Computed values

With r2SCAN+rVV10, we obtain for a (111)-oriented CrPS4 surface [C2/m] (terminated by S over S and Cr) a surface energy per unit area of 0.3 J/m^2.
Calculations on a disordered solid solution of Cu0.5Co1.5MnSn [Fm-3m] with r2SCAN yield an E_mix of -5.4 meV per atom, an enthalpic interaction parameter of -0.057 eV per shared site, a net spin magnetization of 1.37 μ_B/atom, a D_calc of 8.88 g/cm^3 and an excess volume relative to Vegard's law of 1.1 %.